r2SCAN gives VSb(SeO3)4 (No. 14) a 11 component of the elastic stiffness tensor in Voigt notation of 62.5 GPa, a 12 component of the elastic stiffness tensor in Voigt notation of 33.1 GPa, a 13 component of the elastic stiffness tensor in Voigt notation of 32.9 GPa, a 22 component of the elastic stiffness tensor in Voigt notation of 64.8 GPa, a 23 component of the elastic stiffness tensor in Voigt notation of 33.2 GPa and a 33 component of the elastic stiffness tensor in Voigt notation of 63.9 GPa.

r2SCAN gives Ca3Ni2Si4 (No. 12) a 46 component of the elastic stiffness tensor in Voigt notation of -14.9 GPa.

r2SCAN gives Ba3Al2GeSi (No. 44) a 44 component of the elastic stiffness tensor in Voigt notation of 22.2 GPa, a 55 component of the elastic stiffness tensor in Voigt notation of 12.5 GPa and a 66 component of the elastic stiffness tensor in Voigt notation of 32.5 GPa.

r2SCAN gives Sr4AgZn (No. 123) a 11 component of the elastic stiffness tensor in Voigt notation of 37.9 GPa, a 12 component of the elastic stiffness tensor in Voigt notation of 10.9 GPa, a 13 component of the elastic stiffness tensor in Voigt notation of 9.6 GPa, a 33 component of the elastic stiffness tensor in Voigt notation of 29.3 GPa, a 44 component of the elastic stiffness tensor in Voigt notation of 10.2 GPa and a 66 component of the elastic stiffness tensor in Voigt notation of 8.3 GPa.